Calculated properties

Compound  Symmetry  Theory  Result
GdFe4Al8  I4/mmm  DFT (r2SCAN)  interband imaginary permittivity ε″ at 0.5 eV 61; interband imaginary permittivity ε″ at 0.75 eV 35; interband imaginary permittivity ε″ at 1 eV 35; interband imaginary permittivity ε″ at 1.25 eV 30; interband imaginary permittivity ε″ at 1.5 eV 20; interband imaginary permittivity ε″ at 2 eV 17
NiSb3(PO4)6  R3  r2SCAN+U  C11 135 GPa; C12 24.5 GPa; C13 53.2 GPa; C33 120 GPa; C44 53.7 GPa; C14 -6.1 GPa
Sr2Au3GaAl4  P-4m2  DFT (r2SCAN)  volume-specific absorption cross-section σ_abs/V of a small sphere in H₂O (400–700 nm) 23 μm²/μm³; volume-specific absorption cross-section σ_abs/V of a small sphere in H₂O (700–1350 nm) 5.0 μm²/μm³
CoRh5Zn4  P4/mmm  DFT (r2SCAN)  C11 272 GPa; C12 166 GPa; C13 166 GPa; C33 266 GPa; C44 116 GPa; C66 118 GPa